{"formula": "Be2O7V2", "sg": "P-1, No. 2", "case": "(001) surface plane", "xc": "HSE06, as a correction to r2SCAN+rVV10", "ionization potential from the HSE06 hybrid functional [eV]": 9.16, "HSE06 electron affinity of the most stable surface [eV]": 6.30}
{"formula": "CdCu2Se3SnTe", "sg": "Cm, No. 8", "case": "(001) surface plane", "xc": "HSE06, as a correction to r2SCAN+rVV10", "remark": "from the mean of two faces 0.3 eV apart", "ionization potential from the HSE06 hybrid functional [eV]": 5.21, "HSE06 electron affinity of the most stable surface [eV]": 4.45}
{"formula": "Li2S2SiTe", "sg": "Cmc2_1, No. 36", "case": "(100) surface plane, against: water", "xc": "HSE06, as a correction to r2SCAN+rVV10", "remark": "about 0.6 eV more on a face of like energy", "ionization potential from the HSE06 hybrid functional [eV]": 5.99, "electron affinity χ calculated with HSE06 [eV]": 2.68}
{"formula": "NpB6O12", "sg": "R-3", "case": "(11-20) surface", "xc": "HSE06, as a correction to r2SCAN+rVV10", "ionization potential from the HSE06 hybrid functional [eV]": 9.74, "HSE06 electron affinity of the most stable surface [eV]": 6.10}
{"formula": "Cd(OH)F", "sg": "Pnma", "case": "(010) surface, atoms: as cut, against: Si", "xc": "HSE06, as a correction to r2SCAN+rVV10", "ionization potential from the HSE06 hybrid functional [eV]": 7.79, "electron affinity χ calculated with HSE06 [eV]": 4.04}
{"formula": "Al6MgNiO32V8", "sg": "R3, No. 146", "case": "(0001) surface plane", "xc": "HSE06, as a correction to r2SCAN+rVV10", "ionization potential from the HSE06 hybrid functional [eV]": 10.05, "electron affinity χ calculated with HSE06 [eV]": 7.51}
{"formula": "GeMgO6Te", "sg": "P-31c, No. 163", "case": "(11-20) surface plane", "xc": "HSE06, as a correction to r2SCAN+rVV10", "ionization potential from the HSE06 hybrid functional [eV]": 9.70, "electron affinity χ calculated with HSE06 [eV]": 4.94}
{"formula": "magnesium hydroxide fluoride", "sg": "P-3m1, No. 164", "case": "(0001) surface plane, against: CdTe", "xc": "HSE06, as a correction to r2SCAN+rVV10", "ionization potential from the HSE06 hybrid functional [eV]": 9.67, "electron affinity χ calculated with HSE06 [eV]": 2.52}
{"formula": "LiBiF6", "sg": "R-3", "case": "(0001) surface", "xc": "HSE06, as a correction to r2SCAN+rVV10", "ionization potential from the HSE06 hybrid functional [eV]": 12.23, "HSE06 electron affinity of the most stable surface [eV]": 7.36}
{"formula": "lithium bichromate", "sg": "P-1, No. 2", "case": "(001) surface plane", "xc": "HSE06, as a correction to r2SCAN+rVV10", "ionization potential from the HSE06 hybrid functional [eV]": 9.22, "HSE06 electron affinity of the most stable surface [eV]": 5.45}
{"formula": "CuKPRb", "sg": "Pnma, No. 62", "case": "(101) surface plane", "xc": "HSE06, as a correction to r2SCAN+rVV10", "ionization potential from the HSE06 hybrid functional [eV]": 1.81, "HSE06 electron affinity of the most stable surface [eV]": 0.07}
{"formula": "niobium oxide trifluoride", "sg": "Imm2, No. 44", "case": "(100) surface plane", "xc": "HSE06, as a correction to r2SCAN+rVV10", "ionization potential from the HSE06 hybrid functional [eV]": 11.02, "HSE06 electron affinity of the most stable surface [eV]": 5.77}
{"formula": "Cd5(SH)S4Cl", "sg": "Pmn21", "case": "(100) surface", "xc": "HSE06, as a correction to r2SCAN+rVV10", "ionization potential from the HSE06 hybrid functional [eV]": 6.71, "electron affinity χ calculated with HSE06 [eV]": 4.29}
{"formula": "B6IrO12", "sg": "R-3, No. 148", "case": "(0001) surface plane", "xc": "HSE06, as a correction to r2SCAN+rVV10", "ionization potential from the HSE06 hybrid functional [eV]": 8.43, "HSE06 electron affinity of the most stable surface [eV]": 6.25}
{"formula": "As2S3", "sg": "P21/c", "case": "(010) surface, against: water", "xc": "HSE06, as a correction to r2SCAN+rVV10", "ionization potential from the HSE06 hybrid functional [eV]": 6.13, "electron affinity χ calculated with HSE06 [eV]": 3.62}
{"formula": "BaTe3O9", "sg": "P21/m", "case": "(101) surface, atoms: as cut", "xc": "HSE06, as a correction to r2SCAN", "ionization potential from the HSE06 hybrid functional [eV]": 2.73, "electron affinity χ calculated with HSE06 [eV]": -0.63}
{"formula": "wurtzite MgTe", "sg": "P63mc", "case": "(10-10) surface, atoms: as cut", "xc": "HSE06, as a correction to r2SCAN", "ionization potential from the HSE06 hybrid functional [eV]": 5.49, "electron affinity χ calculated with HSE06 [eV]": 2.18}
{"formula": "Bi2O8Se2", "sg": "P-1, No. 2", "case": "(001) surface plane", "xc": "HSE06, as a correction to r2SCAN+rVV10", "ionization potential from the HSE06 hybrid functional [eV]": 9.47, "electron affinity χ calculated with HSE06 [eV]": 5.32}
{"formula": "Ca5Cd4O8(OH)F", "sg": "P-3m1", "case": "(0001) surface", "xc": "HSE06, as a correction to r2SCAN+rVV10", "ionization potential from the HSE06 hybrid functional [eV]": 7.72, "HSE06 electron affinity of the most stable surface [eV]": 4.05}
{"formula": "CuF4Sr", "sg": "Pnma, No. 62", "case": "(001) surface plane", "xc": "HSE06, as a correction to r2SCAN+rVV10", "ionization potential from the HSE06 hybrid functional [eV]": 7.99, "HSE06 electron affinity of the most stable surface [eV]": 3.54}
{"formula": "silver tetrafluoroaurate", "sg": "Cmc2_1, No. 36", "case": "(010) surface plane", "xc": "HSE06, as a correction to r2SCAN+rVV10", "ionization potential from the HSE06 hybrid functional [eV]": 8.27, "HSE06 electron affinity of the most stable surface [eV]": 5.52}
{"formula": "CdO3Ra2", "sg": "Immm, No. 71", "case": "(001) surface plane", "xc": "HSE06, as a correction to r2SCAN+rVV10", "remark": "about 0.7 eV more on a face of like energy; the crystal distorts in a learned potential", "ionization potential from the HSE06 hybrid functional [eV]": 3.28, "HSE06 electron affinity of the most stable surface [eV]": 1.70}
{"formula": "CuF7Hf", "sg": "P2_1, No. 4", "case": "(001) surface plane", "xc": "HSE06, as a correction to r2SCAN+rVV10", "ionization potential from the HSE06 hybrid functional [eV]": 12.36, "HSE06 electron affinity of the most stable surface [eV]": 8.78}
{"formula": "AgF4Li", "sg": "I4/mcm, No. 140", "case": "(100) surface plane", "xc": "HSE06, as a correction to r2SCAN+rVV10", "remark": "the crystal distorts in a learned potential", "ionization potential from the HSE06 hybrid functional [eV]": 10.49, "HSE06 electron affinity of the most stable surface [eV]": 7.41}